Simulation summary

Crystal  Symmetry  Theory  Result
Pnma LaInO3(110) on Pnnm FeP2(001)  -  r²SCAN+rVV10 with HSE06 band edges  valence band lineup (LaInO₃ measured from FeP₂) -2.13 eV; conduction band lineup (LaInO₃ measured from FeP₂) 0.604 eV
SrYF5  C2/c  r²SCAN  E_f -4.39 eV per atom